Computed values

SrC₂N₂Se₂ (space group No. 15) (on the lattice of SrC2N2S2) was studied in HSE06@PBE, where its calculated bandgap energy equals 4.33 eV.
Within DFT-PBEsol, AlNi₂Ti₂P (space group No. 160) (on the lattice of Ti2Pt2AlP) is found to have a calculated bandgap energy of 0.41 eV.
Cu₃AgCo₂ (space group No. 6) (on the lattice of Pt2AgCu3) was studied in DFT-PBEsol, where its calculated bandgap energy equals 0.00 eV.
AlGaB₂N₄ (space group No. 160) was studied in DFT-PBE, where its calculated bandgap energy equals 2.77 eV.
HfSSe (space group No. 156) was studied in GW (G₀W₀@PBE), where its calculated bandgap energy equals 1.32 eV.
AlMn₃C (space group No. 221) (at 2.5 GPa) was studied in DFT-PBEsol, where its calculated bandgap energy equals 0.00 eV.
Within r2SCAN+D3(BJ), CuGaBr4 (space group P2/m) is found to have a calculated bandgap energy of 0.40 eV.
Within GW (G₀W₀@PBE), rock-salt silver bromide (space group No. 225) is found to have a calculated bandgap energy of 1.80 eV. When it is measured, the band gap is 2.6 eV.